Calculated properties

hydrogenated amorphous silicon, with 10% H (modelled as H12Si108), reaction Si-Si + HBr → Si-Br + H-Si of one molecule with one Si-Si bond, at one 2.43 Å bond picked for a low transition state, with the attacked Si bonded to 4 Si, and the leaving Si to 4 Si at angles of 94°, 104° and 126° to the bond, in the product; r2SCAN+rVV10 (remark: a learned potential made the glass; other bonds change too); Bader charge of the attacked Si 0.49 e; Bader charge of the leaving Si 0.04 e; Bader charge of the molecule's Br -0.63 e; Bader charge of the transferred H -0.68 e